DFT results

The Cu-Zr pair (Cu(i)–Zr(Hf)) in m-hafnium dioxide (charge +2, spin 1/2, about C1 symmetry, nucleus: O with 1 Cu at 1.90 Å and 3 Hf at 2.14 to 2.20 Å, 1.9 Å from the atom with the most spin, the lower in isotropic coupling's size of 2 such) was studied in DD-PBE0 on HSE06 geometries, where its isotropic hyperfine parameter a for ¹⁷O equals -31.7 MHz, its anisotropic part b of the ¹⁷O hyperfine interaction (A∥ = a_iso + 2b) equals -17.1 MHz, its ¹⁷O quadrupole coupling constant equals -3.34 MHz and its Voronoi spin population of the atom equals 0.093 electrons.
Within HSE06, the Te-Sb pair (Te(Si)–Sb(Si)) in elemental silicon (net magnetization 1 μB (q = +2), 0 μB (q = +1)) (remark: it has rearranged away from the named sites; the pair isn't bound at some charges; one vibration describes it poorly; such barriers missed their lab check, and real ones can be far lower) is found to have an Eb,p (classical, CC diagram, q = +1 before capture) of 0.09 eV and a Marcus barrier for valence-band hole capture by the +1 charge state of 0.02 eV.
Within r2SCAN, an O atom (bonded to 4 In; 2.96 Å from the defect) at an O vacancy (charge +2; the missing O was bonded to 3 In; nearest metals In at 2.0 Å, In at 2.1 Å, In at 2.2 Å, In at 3.4 Å and In at 3.6 Å) in non-crystalline In2O3 (remark: not checked against measurements; a learned potential made the glass; without the cell's charged background, about 0.2 eV higher per unit of positive charge; with the core hole its sign may differ) is found to have an O 1s XPS binding energy shift (initial-state approximation) referenced to the mean of all O sites in the defect-free film of -0.03 eV and an O 1s binding energy shift without final-state effects, relative to the same atom in the absence of the defect of 0.14 eV.
Within rev-vdW-DF2//r²SCAN+rVV10, Cl adsorbed on clean Au(111), coverage 1.1 nm⁻² (surface area of 0.87 nm² per cell) (remark: r2SCAN+rVV10 missed its lab check on level shifts) is found to have a WF of 5.58 eV and a work function shift with respect to the unmodified surface of 0.14 eV.
an intermediate in the gas-phase exchange of ligands between TiF4 and SnCl4 to give TiClF3 and SnCl3F (spin multiplicity 1, containing both the breaking and the forming bonds) was studied in ωB97X-D3(BJ), where its Sn-F internuclear distance for the bond formed in going from reactants to products equals 2.01 Å and its Mayer bond order of the new Sn–F bond made by the reaction equals 0.48.
N on Ge's site next to N on Ge's site in diamond-cubic Ge (Fd-3m) (at the measured lattice, charge 0, D3d symmetry, local vibrational mode: the highest of 3, shared by the defect's N and N, 2-fold degenerate) was studied in RPBE (remark: the cell may be too small), where its harmonic wavenumber for a supercell of 64 lattice sites with single-k-point sampling equals 570 cm-1.
Ag at the Σ3 (112)[1-10] symmetric tilt grain boundary in fcc Ir (substituting for Ir, 1.38 solute atoms per nm²) was studied in r2SCAN, where its minimum Ag-Ir distance equals 2.70 Å, its Bader partial charge on the Ag solute equals 0.21 e and its change in grain boundary normal expansion with respect to the clean boundary equals 0.02 Å.
As on N's site next to P on N's site in wurtzite GaN (P63mc) (charge +1, C1 symmetry) was studied in r2SCAN, where its average distance between the defect P atom and 4 neighboring Ga atoms equals 2.227 Å and its net spin magnetic moment equals 1 μ_B.
Within r2SCAN, an In atom (bonded to 4 O and 1 H; to 5 O without the defect; 1.87 Å from the defect) at an O vacancy holding two H (charge 0; as two H on metals; the missing O was bonded to 3 In and 1 Zn; nearest metals In at 1.7 Å, Zn at 2.3 Å, In at 2.4 Å, In at 2.7 Å and In at 3.6 Å) in amorphous indium zinc oxide with an atomic In:Zn ratio of 1:3 (remark: such values missed their lab check, which had only other elements; a learned potential made the glass; the sign means little, as η is near 1) is found to have a C_Q(¹¹⁵In) of -239 MHz and an asymmetry ηQ of the quadrupole coupling tensor of 0.94.
Within r2SCAN, an O vacancy with added S near the interface of Al2O3 on As-terminated In0.5Ga0.5As(001) (1.0 Å into the amorphous Al2O3 from interface 1, the upper As-terminated (001) face of In0.5Ga0.5As against Al2O3) (remark: one site in one model; shallow levels aren't counted) is found to have a q (E_VBM ≤ EF ≤ E_CBM, In0.5Ga0.5As) of 0.00 e.
fluorine diffusion along the (10-11)[1-210] symmetric tilt grain boundary in hexagonal close-packed ruthenium was studied in PBEsol (remark: the same calculation in r2SCAN missed its lab check), where its E_seg relative to the most stable bulk Ru site (negative = bound) equals -0.73 eV.
Within RPBE//r²SCAN+rVV10, the reaction O-H* + SiMe(NMe2)3 → O-SiMe(NMe2)2* + HNMe2 (first ligand exchange) on hydroxylated α-Al2O3(0001) surface bearing 15.3 bridging OH per nm² (in-plane supercell area of 1.37 nm²) (remark: r2SCAN+rVV10 missed its lab check on barriers) is found to have a forward barrier from the adsorbed state of 3.19 eV, a TS energy relative to isolated reactants of 3.60 eV, an E(TS) − E(adsorbed products) of 2.76 eV and an overall activation energy (maximum energy increase from any state to any later state, including desorption) of 3.60 eV.
The Pt interstitial (Pt(i)) in trigonal tellurium (P3121) was studied in DD-RSH-CAM (remark: a lower state may be missing; a further charge may be stable; this method missed its lab check), where its single stable charge state of the dopant equals 0.00 e.
An O atom (neighbours Zn at 1.97 Å (which has 4 O), Zn at 2.00 Å (4 O), In at 2.16 Å (6 O), In at 2.41 Å (5 O)) in amorphous In-Zn oxide (In:Zn = 2:1) (defect-free, quenched sample 5, 1 eV broadening, energy scale calibrated to ZnO's measured peak) was studied in LAK with a full core hole on r²SCAN geometries (remark: not checked against measurements; a learned potential made the glass), where its O K-edge XANES peak height (absolute cross section, peak 1 of 3) equals 0.80 Mb, its O K-edge XAS intensity at the top of peak 2 of 3 (as a cross section) equals 0.96 Mb and its O K-edge NEXAFS cross section at the 3rd of 3 maxima equals 0.34 Mb.
Within r²SCAN ΔSCF on r²SCAN+rVV10 geometries, a surface W atom (bonded to 10 W, and to Si of the adsorbate; 0.1 Å above the adsorbate-free surface's top heavy atom; one of 3 alike) beside reacted SiCl2 (split into ClSi (on W) and Cl (on W)) on adsorbate-free W(110) (coverage 0.88 × 10¹⁴ cm⁻²) (remark: its lab check passed, but had no case like this; other products may be lower) is found to have a binding energy of the W 4f7/2 photoemission line (zero at the Fermi level, calibrated using one measured line) of 31.24 eV, a W 4f7/2 BE shift from the substrate signal of -0.15 eV, an initial-state component of the W 4f7/2 binding energy shift with respect to the substrate line of 0.03 eV and a W 4f7/2 final-state shift vs. the substrate line of -0.18 eV.
sphalerite-structure ZnO:Co (16.7 at.% of cations) (stress-free, Zn40Co8O48 SQS supercell, one configuration) was studied in r2SCAN (remark: the same calculation in HSE06 missed its lab check; an electronic state is unsure; a structure has almost no gap, so the k-mesh may be too coarse), where its calculated band gap Eg (counting any defect levels) equals 0.0 eV.